DFT results

4H-carborundum, vacancy-O pair (v$_{C}$–O$_{C}$), hk configuration on C sites, total magnetic moment 1 μ_B for q = +1 and 0 μ_B for q = 0; HISS (remark: such barriers missed their lab check, and real ones can be far lower); classical electron-capture energy barrier from the crossing of the configuration-coordinate curves, initial charge +1 0.55 eV; Marcus electron-capture barrier, q = +1 0.50 eV; Marcus barrier for valence-band hole capture by the 0 charge state 0.90 eV
shorted capacitor of polar (Pca21) Hf0.5Zr0.5O2 (001) on Ti-ended TiN(111) and under W(110), 8 cation planes thick, ordered alloy, rock-salt TiN and bcc W strained to fit the film, abrupt single-domain model, polarization counted from cubic fluorite; LDA on r²SCAN+rVV10 geometries (remark: not checked against measurements; such voltages were far off in lab checks, mostly with the wrong sign); built-in voltage V$_{bi}$ (top minus bottom electron barrier, D = 0) 0.84 V